Compound & Symmetry & Case & Theory & Remark & Result \\
\hline
monoclinic HfO2 & P21/c & Nb on Hf's site next to S on O's site, charge 0, spin 1/2, on the O site with 3 Hf at a mean 2.08 Å, about C1 symmetry, nucleus: Nb with 6 O at 2.09 to 2.23 Å and 1 S at 2.31 Å, part of the defect and with the most spin & PBEsol on HSE06 geometries & - & ∫(ρ↑ − ρ↓) dV over the atom's Voronoi cell 0.658 electrons \\
4H-SiC & P63mc & Au on Si's site, 4H polytype, charge -1, spin 1, on the hexagonal site of Si, about Cs symmetry, nucleus: Si with 4 C at 1.81 to 1.90 Å, 3.06 Å from the atom with the most spin, mean of 3 alike & DFT-HSE06 & the ground state is unsure & ∫(ρ↑ − ρ↓) dV over the atom's Voronoi cell 0.009 electrons; atomic s spin population ρs (PAW sphere) 0.002 electrons; p contribution to the site's PAW-sphere spin magnetisation 0.003 electrons; d-projected spin magnetization within the atom's PAW sphere 0.001 electrons \\
baddeleyite (zirconia) & - & Nb–La complex (Nb_Zr–La_Zr), charge -1, spin 1/2, about C1 symmetry, nucleus: Nb with 7 O at 1.98 to 2.29 Å, part of the defect and with the most spin & PBEsol on HSE06 geometries & - & ∫(ρ↑ − ρ↓) dV over the atom's Voronoi cell 0.631 electrons \\
alpha-alumina & R3̄c & F–Ca complex (F_O–Ca_Al), charge -1, spin 1/2, about C1 symmetry, nucleus: F with 1 Al at 1.72 Å and 1 Ca at 2.09 Å, part of the defect, 2.66 Å from the atom with the most spin & PBEsol on HSE06 geometries & this charge is never the stable one & ∫(ρ↑ − ρ↓) dV over the atom's Voronoi cell 0.125 electrons \\
gallium arsenide & - & Ir substituting for Ga (Ir_Ga), charge +1, spin 1/2, about C3v symmetry, nucleus: Ir with 4 As at 2.38 to 2.40 Å, part of the defect and with the most spin & DFT-HSE06 & sensitive to the k-mesh & ∫(ρ↑ − ρ↓) dV over the atom's Voronoi cell 0.439 electrons; atomic s spin population ρs (PAW sphere) 0.019 electrons; p contribution to the site's PAW-sphere spin magnetisation 0.015 electrons; d-projected spin magnetization within the atom's PAW sphere 0.314 electrons; f-projected spin magnetization within the atom's PAW sphere -0.001 electrons \\
hexagonal lanthanum oxide & - & Ni substituting for La (Ni_La), charge 0, spin 3/2, about C3v symmetry, nucleus: Ni with 4 O at 1.86 to 1.94 Å, part of the defect and with the most spin & DD-PBE0 on HSE06 geometries & - & ∫(ρ↑ − ρ↓) dV over the atom's Voronoi cell 2.056 electrons \\
HfZrO4 & Pc & F on O's site next to Ta on Hf's site, polar orthorhombic phase, Hf and Zr in alternate (001) planes, charge -1, spin 1/2, on the O site with 2 Hf and 2 Zr at a mean 2.19 Å, about C1 symmetry, nucleus: Ta with 6 O at 1.99 to 2.42 Å and 1 Zr at 2.91 Å, part of the defect and with the most spin & r2SCAN on HSE06 geometries & this charge is never the stable one & ∫(ρ↑ − ρ↓) dV over the atom's Voronoi cell 0.547 electrons \\
silicon & - & In–Au complex (In_Si–Au_Si), charge 0, spin 1, about C3v symmetry, nucleus: Si with 3 Si at 2.33 to 2.35 Å and 1 In at 2.54 Å, 4.26 Å from the atom with the most spin, mean of 3 alike & PBEsol on HSE06 geometries & the ground state is unsure & ∫(ρ↑ − ρ↓) dV over the atom's Voronoi cell 0.044 electrons \\